Calculated properties

compound  system  functional  remark  energy barrier for the surface reaction from the adsorbed initial state [eV]
the reaction CH* → C* + H* on Mo(111)  -  RPBE//rev-vdW-DF2  -  0.78
reaction Ru(C2H5)Cp(CO)2* → Ru(cyclo[CCHCHCHCH])(C2H5)(CO)2* + H* on Ru(0001) precovered with 10.1 O per nm²  slab cell with a surface area of 1.59 nm²  rev-vdW-DF2  this method missed its lab check on clean surfaces' barriers  1.12
bond-breaking step that turns adsorbed CH3N into adsorbed CH2N plus hydrogen adatom on N/Ti-terminated TiN(100)  -  r²SCAN+rVV10//rev-vdW-DF2  the same calculation in rev-vdW-DF2 missed its lab check  1.05
CH2CH* → CH2C* + H* on Rh(211)  -  rev-vdW-DF2  this method missed its lab check  0.30